Computed values

When a configurationally random alloy of Ta0.25Y0.75B2 in #191 is calculated with r2SCAN, the ΔE_f is -0.67 eV atom⁻¹.